Q: What does r²SCAN give for triclinic ordered Ge0.0625Si0.9375 (P-1)?
A: The electron density of states mass is 1.1 m_e, the effective density of conduction states at 300 K is 2.9e+19 per cm³, the distance to the next conduction band is 0.06 eV, the hole mass is 0.32 m_e, the hole density of states mass is 1.1 m_e and the effective density of valence states at 300 K is 2.9e+19 per cm³.

Q: What does HSE give for double perovskite LiSm2OsO6 (remark: 4f levels left out)?
A: The calculated least direct gap is 2.42 eV.

Q: What does r²SCAN give for tetragonal YMnAu4 (P4/mmm)?
A: The field gradient Vzz (Y) is -1.19 ×10²¹ V/m², the field gradient's asymmetry (Y) is 0.00, the field gradient Vzz (Mn) is -1.07 ×10²¹ V/m², the field gradient's asymmetry (Mn) is 0.00, the quadrupole coupling size (Mn) is 8.51 MHz and the highest NQR line (Mn) is 2.55 MHz.

Task: estimate the r²SCAN result for triclinic K4V2O3(SO4)4 (P-1).
Answer: energy above hull 0.0 meV/atom, cohesive energy 4.69 eV/atom and density 2.60 g/cm³